{"compound": "the reaction acac* + H2O* → Hacac* + OH* on Ru(0001)", "system": "Hacac: acetylacetone (enol), acac: acetylacetonate", "method": "r²SCAN+rVV10//rev-vdW-DF2", "remark": "the same calculation in rev-vdW-DF2 missed its lab check", "E_act vs. separately adsorbed reactants [eV]": 0.17}
{"compound": "step in which adsorbed CCCHCHCCHO and adsorbed O react to give adsorbed CCCHCHCCO and adsorbed OH on Mo(111)", "method": "optB88-vdW//rev-vdW-DF2", "remark": "the same calculation in rev-vdW-DF2 missed its lab check", "E_act vs. separately adsorbed reactants [eV]": 1.18}
{"compound": "step in which adsorbed RhF6 and adsorbed Si react to give adsorbed RhF5 and adsorbed SiF on Rh(111)", "method": "rev-vdW-DF2", "remark": "this method missed its lab check; the top lies below the separated reactants or products", "E_act vs. separately adsorbed reactants [eV]": -0.05}